Simulation summary

Within a mean-field microkinetic model on rev-vdW-DF2 (worse than guessing on published processes), thermal ALD of Pt on Pt(111) from Pt(CH3)2(cod), then H2O (doses: 10 Pa for 2 s then 100 Pa for 10 s, with 5 s purges, cod: 1,5-cyclooctadiene) (remark: this model missed its lab check; the precursor already loosens a ligand as it lands; the model has no sink for the precursor's carbon, so any that stays limits growth; no growth of Pt, with solid C favoured; that may be false, as this functional puts deposition too far uphill) is found to have a net growth per cycle of platinum at a deposition temperature of 100 °C of 0.00 atoms/nm², a net growth per cycle of platinum at a deposition temperature of 200 °C of 0.00 atoms/nm² and a net growth per cycle of platinum at a deposition temperature of 300 °C of 0.00 atoms/nm².